DFT results

crystal	space group	system	functional	remark	result
trivalent Si center back-bonded to two N atoms and one O atom near the Si(001)/Si₄O₅N₂ interface	-	4.1 Å into the amorphous Si4O5N2 from interface 1, total charge 0, reaction: Si-H + H2O → Si-OH + H2	RPBE	one path at one site in one model; an end point may not be fully relaxed; not checked against measurements	ΔEIS relative to a lone neutral passivated DB and H₂O gas 0.42 eV; energy of the reaction end point, taking the isolated charge-neutral passivated site plus H₂O(g) as zero -1.68 eV
cubic MgO	Fm3̄m	shear plane (001), shear direction [100], remaining stresses zero	r²SCAN	-	length of the most stretched Mg–O bond at 0% shear strain 2.098 Å; length of the most stretched Mg–O bond at 1.4% shear strain 2.098 Å; length of the most stretched Mg–O bond at 3.5% shear strain 2.101 Å; length of the most stretched Mg–O bond at 7% shear strain 2.111 Å; length of the most stretched Mg–O bond at 10.5% shear strain 2.129 Å; length of the most stretched Mg–O bond at 14% shear strain 2.157 Å
tungsten at the coincidence-lattice interface of iridium (111) with the titanium-terminated (111) face of TiN	-	Γ = 1/1.02 atoms/nm², 16:13 interface supercell, twisted by 13.9°, TiN lattice strained 0.8% and 0.8%	r²SCAN	not checked against measurements; an idealized interface, with no sites tried inside the TiN; the conductor would break within itself first	fracture-surface segregation energy of a solute from a substitutional site in bulk Ir to the TiN fracture surface, negative if bound 4.22 eV
amorphous indium gallium zinc oxide with an atomic ratio of In:Ga:Zn = 3:1:1	-	Ga atom (bonded to 4 O at 1.81 to 1.91 Å), no defects, quench #2	r²SCAN	such values missed their lab check; a learned potential made the glass	NQCC C_Q for Ga-71 -14.6 MHz; quadrupolar asymmetry parameter ηQ 0.80
LaF3(0001)	-	reaction La* + 3 F* + 2 Ga(NMe2)3(g) → La vacancy + LaF(NMe2)2(g) + 2 GaF(NMe2)2(g) at a top La atom (originally bonded to 9 F), 1.33 nm² cell	RPBE//r²SCAN+rVV10	r2SCAN+rVV10 missed its lab check on which materials etch	overall reaction energy per atom removed 4.35 eV
H₃PO₄-induced Si–N bond breaking in water at the SiF-NH vertex of a Si₄(NH)₆ cage that represents silicon nitride and carries H at its remaining vertices	-	3 additional explicit H₂O, etchant at 1 mol L⁻¹, associative reaction path	ωB97M-V/C-PCM//B3LYP-D4	this method missed its lab check; the change with temperature is unreliable; ωB97M-V's Si-N barriers are far below those from measured etch rates	log10 of the Eyring rate constant per bond (s⁻¹) at 80 °C and 1 M etchant 6.1; log10 of the Eyring rate constant per bond (s⁻¹) at 160 °C and 1 M etchant 5.6
orthorhombic HfZrO₄	Cmmm	Sb replacing Zr	DD-RSH-CAM	this method missed its lab check	max. stable charge state q 1 e; lowest thermodynamically stable charge state -1 e
splitting of adsorbed SiCl₃CH₃ into adsorbed SiCl₂CH₃ and one chlorine adatom on the silicon-terminated (210) face of TiSi (axis lengths b < c < a)	-	-	rev-vdW-DF2	-	breaking Si-Cl bond distance at the TS 2.14 Å; modulus of the imaginary harmonic frequency of the transition structure on a rigid slab 71 1/cm; net Bader charge of the adsorbate at the transition state -0.18 e; zero-point vibrational energy correction to the forward reaction barrier -0.02 eV
amorphous HfO₂ with 6.7 OH groups per square nanometer	-	reaction O-H* + Hf(NMe2)4 → O-Hf(NMe2)3* + HNMe2 (first ligand exchange), lateral cell area of 1.19 nm²	RPBE//r²SCAN+rVV10	not checked against measurements; one patch of a glass that a learned potential made	precursor-state adsorption energy before reaction (negative = bound) -0.07 eV; energy of the separated products relative to the separated reactants -0.54 eV; ΔE_rxn from the separated reactants to the separated products, at the most favourable site found -0.36 eV; energy of reaction from isolated reactants to adsorbed products, before any product desorbs -0.39 eV; energy of desorption of the gaseous product -0.15 eV
rutile TiO2	-	(111) film strained 50% of the way to the lattice of RhO2, space group C2/m, the ideal rutile cell's axes a ≤ b, single domain at 0 K and fixed strain	r²SCAN+rVV10 with PBEsol's Born charges and ε∞	this method missed its lab check; its symmetry isn't settled; undoped rutile TiO2 comes out much too soft	static relative permittivity εr (lowest principal value) 126; intermediate principal value of the static permittivity tensor 261; static dielectric constant εs (largest principal component) 369
the gas-phase reaction BiH2(OiPr) → BiH3 + Me2CO	-	-	transition-state theory on ωB97M(2)//PBE0-D3(BJ)	not checked against measurements	log10 of the high-pressure-limit rate constant in s⁻¹ at 200 °C -9.1; log10 of the high-pressure-limit rate constant in s⁻¹ at 300 °C -5.2; log10 of the high-pressure-limit rate constant in s⁻¹ at 400 °C -2.5
Si₃Ge in the P-4m2 structure with 2.08% substitution of Ge by As (2.5×10²⁰ cm⁻³)	-	ordered-alloy model without spin-orbit coupling, periodic arrangement of neutral dopant atoms, undoped bulk r2SCAN cell dimensions	r²SCAN	the same calculation in HSE06 missed its lab check	optical mass for the same number of electrons added to the frozen bands of the undoped host 0.435 mₑ; unscreened plasma energy of the undoped host in the rigid-band approximation at the same electron concentration 0.892 eV
alpha-Al2O3	R-3c	Ni on Al's site, in its lowest form at each charge	HSE06	not checked against measurements	Ω_rel at q = 0 1.3 Å³
monolayer Ga₂Se₃ in the α-In₂Se₃ structure	-	in a form with sixfold metals and the middle anion moved along a lattice vector, on its own relaxed lattice	r²SCAN+rVV10	not checked against measurements	ΔE_tot w.r.t. the polar polymorph 25.41 meV per 5-atom cell
clean Rh(111) surface	-	reaction aniline → C6H6N* + H* (by C-H scission), cell footprint 0.99 nm², gas pressure set to 10 Pa	transition-state theory on rev-vdW-DF2//r²SCAN+rVV10	this method missed its lab check on sticking probabilities; assumes that the H is carried off; its electronic state is in doubt; r2SCAN+rVV10's magnetism here may be an artefact; with estimated vibrations	log10 of the site-normalized net reaction rate in s⁻¹ at 150 °C, with competing channels neglected 1.1; log10 of the site-normalized net reaction rate in s⁻¹ at 250 °C, with competing channels neglected 3.4; log10 of the site-normalized net reaction rate in s⁻¹ at 350 °C, with competing channels neglected 4.3; log10 of the site-normalized net reaction rate in s⁻¹ at 450 °C, with competing channels neglected 4.3
TiF₄···SiH₃ pre-reaction complex for gas-phase abstraction leading to TiF₃ + SiH₃F	-	in the doublet electronic state	ωB97X-D3(BJ)	-	entropy difference ΔS vs. free reactants (298 K, 1 bar) -118.3 J/(mol K); r(Ti–Si) for the extra bond linking the two reactants 3.12 Å; Mayer bond order of the additional Ti–Si bond between the two reactants 0.25; Σq_Hirshfeld (atoms of reactant 1) -0.14 e; α minus β electron population on the first reactant's atoms 0.24